Simulation summary

* tetragonal ordered Sr₀.₅Ca₀.₅IrSi (P4mm, tetragonal), neutral Ir vacancy (V_{Ir}), 24 atoms per supercell: r²SCAN DOS near EF (about ±0.4 eV) 0.478 states/eV per atom
* TaIr (P4/mmm): OFR2 DOS near EF (about ±0.4 eV) 0.746 states/eV per atom
* Zr2NiAu3Al2 (P3m1), neutral C interstitial, 32-atom cell, from the pure elements: HSE06 (remark: doubtful: it includes the strain energy of another functional's geometry) formation energy 0.61 eV
* orthorhombic Mn₂FePt₂Ni₇ (Cmmm, orthorhombic), neutral Pt vacancy (V_{Pt}), pure-element reservoirs, 24-atom supercell: PBEsol formation energy 2.56 eV
* Co2BiO6 (P-31m), neutral Bi-on-Co antisite, 27-atom cell: r²SCAN average nearest-neighbor outward relaxation at the defect site 0.209 angstrom, greatest distance moved by any host atom 0.221 angstrom
* tetragonal ordered GaAs₀.₈Sb₀.₂ (I4̄, tetragonal): PBEsol (remark: without LO-TO splitting) highest phonon wavenumber at q = 0 (without LO–TO splitting) 258 cm⁻¹
* orthorhombic BeZnI₄ (I222, orthorhombic), substitutional In impurity at the Zn site (In_{Zn}), 1 of 8 replaced: r2SCAN+D3(BJ) net magnetic moment of the simulation cell (spin only) 1 μ_B, largest on-site spin moment 0.300 μ_B
* tetragonal TaW₆ (I4/mmm, tetragonal): PET-OMAD-S (machine-learned potential) elastic constant C44 114.6 GPa, VRH Poisson's ratio 0.324, polycrystalline P-wave velocity 4.696 km s⁻¹, polycrystalline transverse sound velocity 2.396 km s⁻¹, ΘD (elastic) 317.6 K